According to DFT-r2SCAN, a Hf atom occupying a La lattice site next to a missing O atom (Hf_La–v_O) in hexagonal lanthanum(III) oxide (net charge +3, at the O lattice position having 4 La atoms 2.37 to 2.45 Å away) (remark: such values missed their lab check) has a mean initial-state O 1s binding energy shift of 2 atoms at 1.8 Å from the defect centre, relative to the pristine crystal of 0.45 eV, an O 1s XPS binding energy shift from the pristine host (initial-state approximation, one atom 1.9 Å away from the defect center) of 0.44 eV, a mean initial-state O 1s binding energy shift of 3 atoms at 3.1 Å from the defect centre, relative to the pristine crystal of 0.53 eV and a mean initial-state O 1s binding energy shift of 3 atoms at 3.9 Å from the defect centre, relative to the pristine crystal of 0.41 eV. At the DD-PBE0 on HSE06 geometries level, a Ga atom occupying a Mg lattice site next to a Li atom occupying a Mg lattice site (Ga_Mg–Li_Mg) in MgO (magnesia) (Fm-3m, no. 225) (charge -1, spin 1/2, about C2v symmetry, nucleus: Mg with 6 O at 2.05 to 2.11 Å, 4.23 Å from the atom with the most spin, mean of 2 alike) (remark: this charge is never the stable one) shows a magnesium-25 quadrupole coupling constant eQV_zz/h of -2.22 MHz and a net spin within the atom's Voronoi cell of 0.009 electrons. At the binary-encounter-Bethe (BEB) theory on G0W0 levels//ωB97X-D3(BJ) level, gaseous BeH2 (name: beryllium dihydride) (remark: not checked against measurements) shows a total electron-impact ionization cross section Q_ion(200 eV) of 1.97 Å², a total electron-impact ionization cross section Q_ion(500 eV) of 1.09 Å² and a total electron-impact ionization cross section Q_ion(1000 eV) of 0.645 Å². According to ωB97M-V/C-PCM//B3LYP-D4, Si-N bond breaking by aqueous N(CH₃)₄⁺/OH⁻ etchant in the Si nitride model cluster Si(NH₂)F₂-N(SiH₃)₂ (3 more waters included explicitly, 1 mol dm⁻³ etchant with its components already associated, proceeds associatively) (remark: this method missed its lab check; ωB97M-V's Si-N barriers are far below those from measured etch rates) has a Gibbs free energy of activation ΔG‡ at 25 °C for the greatest climb from the reactants or any previously reached minimum of 76.5 kJ mol⁻¹ and a log10 k (Eyring, per bond, k in s⁻¹, 25 °C, 1 M preassociated etchant) of -0.6.